{"compound": "GaBe4AsTe4", "space_group": "R3m, No. 160", "method": "r²SCAN+rVV10", "ρ_calc [g/cm3]": 5.11, "formation energy with respect to competing phases [meV atom⁻¹]": 8, "E_coh per atom [eV per atom]": 3.61}
{"compound": "Ga4Sr", "space_group": "I4/mmm, No. 139", "method": "r²SCAN", "ρ_calc [g/cm3]": 5.82, "formation energy with respect to competing phases [meV atom⁻¹]": -52, "E_coh per atom [eV per atom]": 3.11, "density of states at the Fermi energy [per eV per atom]": 0.18}
{"compound": "6R-lead(II) iodide", "method": "r²SCAN+rVV10", "ρ_calc [g/cm3]": 5.99, "formation energy with respect to competing phases [meV atom⁻¹]": -731, "E_coh per atom [eV per atom]": 2.73, "measured": "PbI2 (2H, P-3m1): density = 6.16 g/cm³; PbI2 (P-3m1): cohesive energy = 1.97 eV per atom"}
{"compound": "CaSrSi", "space_group": "Pnma, No. 62", "method": "r²SCAN", "ρ_calc [g/cm3]": 2.85, "formation energy with respect to competing phases [meV atom⁻¹]": -19, "E_coh per atom [eV per atom]": 3.40}
{"compound": "In5RhNd", "space_group": "P4/mmm, No. 123", "method": "r²SCAN", "ρ_calc [g/cm3]": 8.31, "formation energy with respect to competing phases [meV atom⁻¹]": -28, "density of states at the Fermi energy [per eV per atom]": 0.30}
{"compound": "BiTlCl6", "space_group": "C2/m, No. 12", "method": "optB86b-vdW", "ρ_calc [g/cm3]": 4.46}
{"compound": "Pt2Er3", "space_group": "I4/mcm, No. 140", "method": "r²SCAN", "ρ_calc [g/cm3]": 13.12, "formation energy with respect to competing phases [meV atom⁻¹]": 22, "density of states at the Fermi energy [per eV per atom]": 0.76}
{"compound": "Nb5Ti5Ge6", "space_group": "Cm, No. 8", "method": "r²SCAN", "ρ_calc [g/cm3]": 7.30, "formation energy with respect to competing phases [meV atom⁻¹]": 19, "E_coh per atom [eV per atom]": 5.56, "density of states at the Fermi energy [per eV per atom]": 0.70}